With LAK on r²SCAN geometries, we obtain for an O atom (neighbours Zn at 2.04 Å (which has 4 O), In at 2.15 Å (5 O), In at 2.18 Å (5 O), In at 2.18 Å (3 O); 2.98 Å from the defect) at an O vacancy holding one H (charge 0; as H on metal; the missing O was bonded to 3 In; nearest metals In at 2.1 Å, In at 2.1 Å, In at 2.2 Å, Zn at 2.9 Å and Ga at 3.5 Å) in amorphous InGaZnO4 (cooled at 3 K/ps) (remark: a learned potential made the glass; it may ionize in a larger cell; this form is never the stable one in HSE06) a net s spin on the atom (in its PAW sphere) of 0.008 electrons and a net p spin on the atom (in its PAW sphere) of 0.042 electrons.